Computed values

Q: What does rev-vdW-DF2 give for Si2H6 on Si-terminated Mo3Si(110) with 17.0 O atoms per nm² preadsorbed (cell cross-section 1.35 nm^2) (remark: the surface itself rearranges; the layer rearranges into a lower form than its reference; it may split as it lands; the layer has a lower arrangement that the search missed; the search may have missed a lower arrangement of the layer; may include a further rebuilding of the surface)?
A: The d(H_ads–Si_surf), shortest is 1.70 Å, the max. Si-H bond length (adsorbate) is 1.58 Å and the intra-adsorbate Si–Si bond length is 2.35 Å.